Calculated properties

Compound	Space group	Case	Theory	Remark	Result	experimental value
orthorhombic Mn₂La₂O₅	Pbam, #55	-	MACE-MPA-0 (machine-learned potential)	doubtful: it relaxed to a cell whose proportions differ from the given one's by over 8%	bulk elastic modulus 71 GPa	-
orthorhombic ReWMoVSe₈	Pmm2, #25	-	OFR2	-	DOS within ~0.4 eV of EF 0.445 states/eV per atom	-
cubic BaZrO3	Pm-3m	-3% biaxial strain in the (110) plane, other dimensions held	TM	-	average electron effective mass 0.48 m_0	-
monoclinic TlKMg₂Cs₂Te₄	Cm, #8	applied [100]–[010] shear of +1.5%	DFT-HSE06	-	calculated Eg 2.34 eV	-
tetragonal Co₃NbSi₂	P4/mmm, #123	-	DFT (LDA)	doubtful: the smearing may have much effect on the result	maximum local spin moment 0.000 Bohr magnetons	-
cubic BiHgBaCs	F-43m, #216	constrained to the RbBaHgBi lattice	DFT-r2SCAN	-	hole conductivity effective mass (directional harmonic mean) 0.269 m_0	-
Ga2PSb	P3m1	-	r2SCAN+SOC	-	mean atomic volume 24.4 Å^3/atom	-
Hf3V2O10	R-3m	-	DFT-PBEsol	-	mean atomic volume 9.8 Å^3/atom	-
orthorhombic Ru₃WHf₂Si₃	Amm2, #38	-	DFT (LDA)	-	DOS within ~0.2 eV of EF 0.569 states/eV per atom	-
orthorhombic Sn₂FeCa	Cmcm, #63	-	PBEsol+DMFT	-	calculated Eg 0.00 eV	-
Ti5Pt4NiGe5	R3m	at 3 GPa	DFT-r2SCAN	-	hole conductivity effective mass (directional harmonic mean) 0.746 m_0	-
trigonal Zr₂Al₂BaO₈	P-3, #147	-	LDA+U	-	hole conductivity effective mass (directional harmonic mean) 4.517 m_0	-
monoclinic GaAl₂Cr₆B₆	C2/m, #12	+1% biaxial strain parallel to (100)	PET-MAD-S 1.6 (machine-learned potential)	-	mean atomic volume 9.4 Å^3/atom	-
orthorhombic YbLaSe₂S	Cmc2₁, #36	+2.25% axial strain along [010] at fixed cross-section	DFT-PBEsol	4f levels left out	hole conductivity effective mass (directional harmonic mean) 0.490 m_0; E(ε) − E(0) 3.234 meV per atom; σ_uniaxial (tensile > 0) 1.908 GPa	-
CaTl2Se2O8	R-3m	on the lattice of SrTl2Se2O8	vdW-DF-cx	-	average electron effective mass 0.93 m_0	-
orthorhombic AlAuAg	Amm2, #38	-	DFT (LDA)	doubtful: it includes the strain energy of another functional's geometry	total-energy difference E − E(ordered Fmm2) 6.354 meV per atom	-
trigonal Ge₃SeTe₂	P3m1, #156	-	DFT (LDA)	-	calculated Eg 0.40 eV	-
orthorhombic ordered MgS₀.₂₅Se₀.₇₅	Amm2, #38	-	DFT-PBEsol	-	mean atomic volume 25.2 Å^3/atom	-
hexagonal Pd₂ZrLi	P6₃/mmc, #194	-	PET-OMAD-S (machine-learned potential)	without LO-TO splitting	top zone-centre optical mode 455 cm-1	-
triclinic AlAgSTe	P1, #1	ordered, space group P1, 58% unlike pairs	DFT (LDA)	doubtful: it includes the strain energy of another functional's geometry	total-energy difference E − E(ordered I212121) 0.045 meV per atom	-
hexagonal ordered Nb₂In₀.₅Al₀.₅C	P-6m2, #187	-	SOGGA	-	E_form -0.56 eV per atom	-
La2Ir3CuGa4	P-4m2	-	DFT-PBEsol	-	DOS within ~0.2 eV of EF 0.709 states/eV per atom	-
rhombohedral Sn₂Zr₅C₃	R-3m, #166	-	vdW-DF3-opt1	doubtful: it includes the strain energy of another functional's geometry	E_form -0.94 eV per atom	-
tetragonal Ga₅NiLu	P4/mmm, #123	+1.5% biaxial strain parallel to (001)	HSE12s	-	calculated Eg 0.00 eV	-
rhombohedral B₁₃P₂	R-3m, #166	-	DFT (LDA)	doubtful: it includes the strain energy of another functional's geometry	E_form 0.11 eV per atom	formation enthalpy = -167 kJ/mol (298 K)
orthorhombic Bi₂MgBa₂	Cmc2₁, #36	-1.6% [010] uniaxial strain	DFT-r2SCAN	-	first-shell Mg bond distance (max.) 3.118 Å; average transverse strain 0.507 %	-
rock-salt HfN	Fm-3m	+2.4% uniaxial strain along [111], other dimensions held	DFT-r2SCAN	-	DOS within ~0.2 eV of EF 0.305 states/eV per atom; Fermi velocity averaged over the Fermi surface 10.69 10⁵ m/s; E(ε) − E(0) 9.080 meV per atom; σ_uniaxial (tensile > 0) 10.24 GPa	-
rhombohedral PtZnLa₂O₆	R-3, #148	-	vdW-DF-cx	-	average electron effective mass 1.50 m_0	-
monoclinic Sn₄CuAu₂	C2/m, #12	under 0.5 GPa pressure	DFT-PBEsol	-	mean atomic volume 21.9 Å^3/atom	-
monoclinic SiC₇	Cm, #8	-	AM05	-	mean atomic volume 6.8 Å^3/atom	-
monoclinic PbZrBaO₅	C2/c, #15	-	DFT-PBEsol	-	average electron effective mass 0.35 m_0	-
karelianite (divanadium trioxide)	-	-0.5% biaxial strain parallel to (11-20)	DFT-r2SCAN	-	DOS within ~0.2 eV of EF 0.515 states/eV per atom; degree of spin polarisation around EF 100 %; maximum local spin moment 1.904 Bohr magnetons; E(ε) − E(0) 0.295 meV per atom; mean in-plane stress σ∥ (positive = tensile) -0.596 GPa	unstrained V2O3 (R-3c): ordered moment = 1.2 μB (for V)